Computed values

Cr2SnTeO8 in Cmmm was studied in r2SCAN+U, where its absolute local spin moment on Cr including SOC equals 2.42 μ_B.
HgCdTeSe in R3m, no. 160 was studied in r2SCAN+rVV10, where its interband part of Im ε(ω) at a photon energy of 0.5 eV equals 2.2, its interband part of Im ε(ω) at a photon energy of 0.75 eV equals 2.2, its interband part of Im ε(ω) at a photon energy of 1 eV equals 2.2, its interband part of Im ε(ω) at a photon energy of 1.25 eV equals 2.2, its interband part of Im ε(ω) at a photon energy of 1.5 eV equals 2.4 and its interband part of Im ε(ω) at a photon energy of 2 eV equals 4.1.
Within r2SCAN meta-GGA, K2TlPdF6 in C2/m, no. 12 is found to have a Pd–F nearest-neighbor distance of 1.97 Å, a Tl–F nearest-neighbor distance of 2.63 Å and a K–F nearest-neighbor distance of 2.65 Å.
Within r2SCAN meta-GGA, LaY2Al3 in P4/mmm, no. 123 is found to have an absorption cross section per unit volume of a small sphere in water from 400 to 700 nm of 13 μm²/μm³ and an absorption cross section per unit volume of a small sphere in water from 700 to 1350 nm of 3.1 μm²/μm³.
TlTe2O6 in Fd-3m, no. 227 was studied in r2SCAN meta-GGA, where its occupation n_6s per Tl atom equals 2.0, its occupied Tl 6s band center relative to the Fermi level equals -5.33 eV, its occupation n_6p per Tl atom equals 0.4, its occupied Tl 6p band center relative to the Fermi level equals -4.97 eV, its occupation n_5s per Te atom equals 0.9 and its occupied Te 5s band center relative to the Fermi level equals -11.03 eV.
Cs2PaIBr5 in I4mm, no. 107 was studied in r2SCAN+rVV10, where its cell volume per atom equals 39.1 Å³/atom.
Zr3Ir2PdZnGa2 in Amm2, no. 38 was studied in r2SCAN meta-GGA, where its occupation n_3d per Zn atom equals 9.9, its occupied Zn 3d band center relative to the Fermi level equals -7.16 eV, its occupation n_4s per Ga atom equals 1.2, its occupied Ga 4s band center relative to the Fermi level equals -6.96 eV, its occupation n_4p per Ga atom equals 2.4 and its occupied Ga 4p band center relative to the Fermi level equals -3.06 eV.
Within HSE06 hybrid DFT, RaCuFeF7 in C2, no. 5 is found to have a calculated band gap Eg of 4.30 eV.
Within r2SCAN+rVV10, Tm6FeSb2 in P-62m, no. 189 is found to have a reflectance at a wavelength of 450 nm of 39 %, a reflectance at a wavelength of 550 nm of 42 %, a reflectance at a wavelength of 633 nm of 42 % and a reflectance at a wavelength of 650 nm of 43 %.
Within r2SCAN+rVV10, C6H4BF3N2Se in P-1, no. 2 is found to have a C11 of 31.7 GPa, a C12 of 12.6 GPa, a C13 of 10.1 GPa, a C22 of 20.9 GPa, a C23 of 5.4 GPa and a C33 of 29.5 GPa.
Within r2SCAN meta-GGA, Ti3MnCo2 in P4/mmm, no. 123 is found to have a magnitude of CQ(Co) of 15.5 MHz and a highest Co NQR frequency of 3.33 MHz.
Within r2SCAN meta-GGA, Ca5Sn3 in I4/mcm is found to have an avg. Bader vol. (Ca) of 16.6 Å^3 and an avg. Bader vol. (Sn) of 54.2 Å^3.
Rb2GeBr2F4 in I4/mmm, no. 139 was studied in r2SCAN+SOC, where its r²SCAN bandgap including SOC equals 4.30 eV.
Sr3YPt8 in R3m was studied in r2SCAN meta-GGA, where its interband part of Im ε(ω) at a photon energy of 3 eV equals 10 and its interband part of Im ε(ω) at a photon energy of 5 eV equals 5.6.
W3MoTe6Se2 in P-6m2, no. 187 was studied in r2SCAN+rVV10, where its bulk modulus K equals 43 GPa.
Ba2AgGa3Ge4 in P-4m2 was studied in r2SCAN meta-GGA, where its Ba-5d N(EF) per eV per Ba atom equals 0.22, its Ag-4d N(EF) per eV per Ag atom equals 0.061, its Ga-4s N(EF) per eV per Ga atom equals 0.10, its Ga-4p N(EF) per eV per Ga atom equals 0.21, its Ge-4s N(EF) per eV per Ge atom equals 0.064 and its Ge-4p N(EF) per eV per Ge atom equals 0.38.
Within r2SCAN meta-GGA, SrCaAgZn in F-43m is found to have an avg. Bader vol. (Sr) of 20.6 Å^3, an avg. Bader vol. (Ca) of 16.4 Å^3, an avg. Bader vol. (Ag) of 37.3 Å^3 and an avg. Bader vol. (Zn) of 34.3 Å^3.
Within r2SCAN+rVV10, Si2SeS3 in Cm, no. 8 is found to have an avg. Bader vol. (Si) of 6.3 Å^3, an avg. Bader vol. (Se) of 37.4 Å^3 and an avg. Bader vol. (S) of 34.1 Å^3.
Tb2MnGa6 in Fm-3m, no. 225 was studied in r2SCAN meta-GGA, where its reflectance at a wavelength of 450 nm equals 54 %, its reflectance at a wavelength of 550 nm equals 53 %, its reflectance at a wavelength of 633 nm equals 55 % and its reflectance at a wavelength of 650 nm equals 54 %.
AgCuSbTe3 in P2_1/m, no. 11 was studied in r2SCAN+rVV10, where its minimum Cu–Cu interatomic distance equals 2.50 Å, its Cu–Te nearest-neighbor distance equals 2.58 Å, its Ag–Te nearest-neighbor distance equals 2.82 Å, its Cu–Sb nearest-neighbor distance equals 2.90 Å and its Sb–Te nearest-neighbor distance equals 2.90 Å.
Within r2SCAN+rVV10, Ba2NiZrS5 in Cmc2_1, no. 36 is found to have a rate of change of the band gap with pressure of -50.1 meV/GPa, a calculated dE_g/d ln V of 2.40 eV, a calculated direct-gap volume deformation potential aV of 2.00 eV, a d ln μ/d ln V of the magnetic moment μ of 0.24 and a bulk modulus under hydrostatic loading of 47.9 GPa.
Within r2SCAN meta-GGA, KCu3Cl6 in C2/m, no. 12 is found to have a Cu–Cl nearest-neighbor distance of 2.29 Å and a K–Cl nearest-neighbor distance of 3.17 Å.
Within r2SCAN meta-GGA, V2CrMn5B2 in P4/mbm, no. 127 is found to have an enthalpy of formation of -0.20 eV atom⁻¹.
Hg2SbBr in Pmma was studied in r2SCAN+rVV10, where its occupation n_4p per Br atom equals 5.7 and its barycentre of the filled part of the Br 4p band referenced to the valence band edge Ev equals -2.03 eV.